An O atom (of a hydroxyl; neighbours Zn at 1.92 Å (which has 4 O), Zn at 2.03 Å (5 O), Zn at 2.15 Å (4 O); H at 0.973 Å; 0.97 Å from the defect) at interstitial H (charge +1; as a hydroxyl; nearest metals Zn at 2.4 Å, Zn at 2.5 Å, Zn at 2.7 Å, Zn at 2.8 Å and Ga at 3.1 Å) in amorphous In-Ga-Zn oxide (In:Ga:Zn = 3:1:2) was studied in LAK with a full core hole on r2SCAN geometries (remark: such values missed their lab check; a learned potential made the glass), where its O K-edge NEXAFS onset shift referenced to the same atom without the defect equals 3.10 eV and its shift of the intensity-weighted mean energy of the O K-edge absorption vs. the same atom with the defect absent equals 1.09 eV. Within r²SCAN, S segregant at the Σ3 (112)[1-10] STGB in bcc W (1 solute atom per 0.74 nm²) (remark: this method missed its lab check) is found to have a min E_seg vs. substitutional solute in bulk W (E_seg < 0: segregation favored) of -0.74 eV. Within r2SCAN with HSE06 band edges, interstitial P in ceria (CeO2) (Fm-3m) (in the growth that favours it most, with chemical potentials relative to the elements of -1.75 eV for P) (remark: a lower state may be missing; not checked against measurements) is found to have an E_form at the VBM (q = +3) of -2.97 eV, an E_form at the VBM (q = +2) of -0.08 eV and an E_form at the VBM (q = +1) of 2.42 eV. Within ωB97X-D3(BJ), the gas-phase protolysis Sc(NH2)2Br + NH3 → Sc(NH2)3 + HBr is found to have a reaction entropy ΔS_r (298 K, 1 bar) of -7.1 J/(mol K) and a zero-point vibrational energy contribution to the heat of reaction of -13.8 kJ/mol. The band of the bend of OH bonded to Si (mixed with the Si-O stretch of OH bonded to Si; one mode per cell) at the reacting site after the step O-MoCl4* + N2H4 → O-MoCl3(NHNH2)* + HCl (earlier: MoCl5 binds at O-H and loses Cl as HCl) on α-cristobalite SiO2(101) with 4.9 single silanols per nm² (1.6 nm² cell) was studied in GGA-PBEsol (remark: such values missed their lab check in r2SCAN+rVV10; the product may have lower forms), where its harmonic wavenumber equals 895 1/cm. The band of the N-H stretch of hydrogen-bonded NH bonded to two Si (one mode per cell) at the reacting site after the step O-H* + HfCl4 → O-HfCl3* + HCl on β-Si3N4(0001) functionalized with OH at 6.0/nm² and NH at 6.0/nm² (supercell cross-section 1.5 nm²) was studied in GGA-PBEsol (remark: such values missed their lab check in r2SCAN+rVV10; the product may have lower forms), where its harmonic wavenumber equals 3361 1/cm. Within r2SCAN+rVV10, the etch step (*Si)2(*SiI)SiI + HF(g) → (*Si)2(*SiI)SiF + HI(g) (HF replacing I) on Si(100)-(2×1), with one I on each dimer atom (1.18 nm² cell) (remark: includes the strain of a crowded layer) is found to have a change in surface-normal dipole per cell at the TS vs. the pre-reaction surface (outward positive) of 0.01 e Å, a transition-state Hirshfeld charge of the reacting silicon atom of 0.12 e, a transition-state Hirshfeld charge of the reacting iodine atom of -0.05 e, a transition-state Hirshfeld charge of the reacting fluorine atom of -0.12 e, a transition-state Hirshfeld charge of the reacting hydrogen atom of 0.06 e and a post-reaction outward dipole of the simulation cell minus that of the pre-reaction surface (any gas-phase product excluded) of -0.05 e Å. A missing cadmium atom in zinc-blende cadmium telluride (F-43m) (M_tot = 0 μ_B at q = 0, M_tot = 1 μ_B at q = -1) was studied in HSE (remark: one charge is never the lowest (negative U); from an extrapolated curve; such values missed their lab check), where its relaxation energy in charge state 0, from the equilibrium geometry of charge state -1 equals 0.97 eV and its relaxation energy in charge state -1, from the equilibrium geometry of charge state 0 equals 1.43 eV. The reaction Nb-O + HBr → Nb-Br + H-O of one molecule with one Nb-O bond in amorphous Nb2O5 network (one typical bond, r = 1.94 Å, θ(Nb–O–Nb) = 166°, nearest neighbors of attacked Nb: 7 O, of leaving O: 2 Nb) was studied in transition-state theory on r2SCAN+rVV10 (remark: not checked against measurements; a learned potential made the glass; may be several orders of magnitude too high; the search is unsure in glasses with a metal; the attacked bond doesn't fully break; no tunnelling or back reaction), where its decadic logarithm of the rate coefficient in s⁻¹ for a molecule in the site neighbouring the bond at 25 °C equals 10.1 and its common logarithm of the rate per bond in s⁻¹ at sorption equilibrium with 1 bar of gas at 25 °C equals -13.7. Within harmonic transition-state theory on rev-vdW-DF2, the reaction Al(CH3CH(CH2)CH3)F* → Al(CH3CH(CH2)CH3)* + F* on Al-terminated D023-ZrAl3(110) (remark: this method missed its lab check on barriers) is found to have a log10 of the forward rate constant in s⁻¹ at 200 °C of 8.9, a log10 of the forward rate constant in s⁻¹ at 300 °C of 9.7, a log10 of the forward rate constant in s⁻¹ at 400 °C of 10.2 and a log10 of the reverse reaction rate per site in s⁻¹ at unit coverages and 300 °C of 11.2. Within B3LYP-D4/C-PCM, the second transition state of water-phase Si-N scission in the silicon nitride model Si(NH2)F2-NHSiH3 by a HF/H3PO4 etchant (3 further explicit waters, etchant at 1 mol/L, its parts already together, associative path; at this point: Si-F forms and 2 H transfers) is found to have a Si–N distance to the leaving group of 1.762 angstrom, an absolute value of the imaginary frequency of 140 1/cm, a forming Si–F bond distance of 2.320 angstrom and an angle of the bond being formed to the leaving-group bond of 176 °. Within B3LYP-D4/C-PCM, the aqueous cleavage of the Si-O bond of Si(OH)F2-OSiH3 (a cluster model of SiO2) by H3PO4 with H3O⁺ (3 further explicit waters, etchant at 1 mol/L, its parts already together, associative path) (remark: this method missed its lab check) is found to have a G(top) − G(bottom) at 25 °C for the two points that set the ωB97M-V barrier of 55.5 kJ/mol. Interstitial H (charge -1; with two electrons trapped on metals) in amorphous In-Zn oxide (In:Zn = 1:3) was studied in r²SCAN (remark: not checked against measurements; a learned potential made the glass; with the core hole its sign may differ; most sites may ionize in a larger cell; most sites include a lasting rearrangement of the glass; most sites are probably less stable than at charge +1), where its scatter (1σ) of the initial-state O 1s binding-energy shift among 29 sites, each averaged over the non-hydroxyl O within 4 Å of the defect, relative to the same atoms without it equals 0.09 eV. the gas-phase protolysis IrCl(CO)3 + (CH3)2NNH2 → Ir(CH3N(CH3)NH)(CO)3 + HCl was studied in ωB97X-D3(BJ), where its reaction entropy ΔS_r (298 K, 1 bar) equals -30.2 J/(mol K) and its zero-point vibrational energy contribution to the heat of reaction equals -13.0 kJ/mol. Within r2SCAN + harmonic transition-state theory, a three-Ga-backed N dangling-bond trap near the HfO2-on-GaN(0001) interface (1.2 Å into the GaN from interface 2, the N face, (000-1), of GaN against HfO2, total charge 0, reaction: N• + H2 → N-H + H) (remark: one path at one site in one model; the released atom ends up bonded, not free; the products have a lower arrangement; only H's modes are counted; no tunnelling; not checked against measurements) is found to have a k_H/k_D for the reverse reaction at 125 °C of 10.0 and a k_H/k_D for the reverse reaction at 400 °C of 3.7. Within r²SCAN, Mo diffusion along the Σ5 (310)[001] symmetric tilt grain boundary in fcc Rh (remark: this method missed its lab check) is found to have a migration activation energy E_m of interstitial(cy) Mo parallel to [001] of 0.42 eV and a migration activation energy E_m of interstitial(cy) Mo parallel to [1-30] of 0.64 eV. An O atom (neighbours In at 2.10 Å (which has 5 O), In at 2.22 Å (6 O), In at 2.28 Å (6 O), In at 2.31 Å (5 O); 2.45 Å from the defect) at an O vacancy holding one H (charge +1; as H on metal; the missing O was bonded to 3 In and 1 Zn; nearest metals In at 1.8 Å, In at 2.0 Å, Zn at 2.2 Å, In at 2.4 Å and In at 3.4 Å) in amorphous In-Zn oxide (In:Zn = 5:1) was studied in r²SCAN (remark: not checked against measurements; a learned potential made the glass; includes a lasting rearrangement of the glass; without the cell's charged background, about 0.2 eV higher per unit of positive charge; with the core hole its sign may differ), where its initial-state O 1s core-level binding energy shift relative to the O average in the defect-free film equals 0.17 eV and its initial-state oxygen 1s core-electron binding energy minus that of the same atom without the defect equals 0.53 eV. O vacancy close to the Si(001)/HfSiO4 interface (HfSiO4 on the top face of Si(001), site bonded to 1 Hf plus 1 Si in the amorphous HfSiO4, 5.6 Å from interface 1) was studied in TASK (remark: one site in one model; one charge is only metastable; not converged with the cell's size; a lower structure may be missing; the same calculation in HSE06 missed its lab check), where its Fermi energy relative to the Si VBM at which charge states +2 and +1 are equally stable equals -0.19 eV and its Fermi energy relative to the Si VBM at which charge states +2 and 0 are equally stable equals -0.39 eV. Within HSE, interstitial Mo in 4H-SiC (P63mc) (4H polytype, charge +2, spin 1, about Cs symmetry, nucleus: Si with 4 C at 1.76 to 2.04 Å and 1 Mo at 2.24 Å, 2.24 Å from the atom with the most spin, mean of 2 alike) (remark: the ground state is unsure; the isotropic part lacks core polarization) is found to have an A_iso(²⁹Si) of 16.1 MHz and an anisotropic ²⁹Si hyperfine constant b (A∥ = a + 2b) of 1.07 MHz. Within PBEsol ΔSCF on r2SCAN+rVV10 geometries, a C atom (bonded to O and 2 C, and to Cu of the surface; one of 2 alike) of intact adsorbed acetylacetone (enol) on bare (100)-oriented copper surface (adsorbate coverage of 0.99 per nm²) (remark: not checked against measurements) is found to have a core-level C 1s binding-energy shift (relative to C bonded to O and 2 C in gaseous Hacac, C-O 1.25 Å, C-C 1.43 to 1.50 Å, after adding the adsorbate-free surface's work function) of -2.96 eV. vanadium at the coincidence interface of copper (111) with silicon-terminated 3C-SiC(111) (solute on an Cu site, 1.0 Å from the interface, 0.72 nm²/solute, 13:9 matched surface cells, rotated 13.9°, SiC strained by -1.4%/-1.4%) was studied in r²SCAN (remark: not checked against measurements; an idealized interface, with no sites tried inside the SiC), where its ΔE_seg (bulk Cu substitutional reference, negative = exothermic segregation) equals -0.91 eV. The etch step CH3F(g) → CH3 (on 1 S) + F (on 1 Zn) (CH3F breaking its C-F bond) on clean zincblende ZnS(110) (1.22 nm^2 surface supercell) was studied in r2SCAN+rVV10, where its TS Bader partial charge on the reacting Zn atom equals 1.08 e, its TS Bader partial charge on the reacting S atom equals -0.82 e, its TS Bader partial charge on the reacting C atom equals 0.14 e and its TS Bader partial charge on the reacting F atom equals -0.68 e. Mg+Ge co-substituted rocksalt GaN (cation-site fractions: 16.7% Mg, 16.7% Ge) (stress-free, Ga32Mg8Ge8N48 SQS supercell, one configuration) was studied in HSE06 on r2SCAN+rVV10 geometries (remark: the same calculation in r2SCAN+rVV10 missed its lab check), where its ΔE relative to wurtzite equals 719.6 meV per formula unit. Within r²SCAN, Al3Hf (I4/mmm) (TiAl3 prototype, Pearson symbol tI8) (remark: not checked against measurements) is found to have a bulk ballistic G/A along [11-1] (T = 300 K) of 0.485 ×10¹⁵ S/m².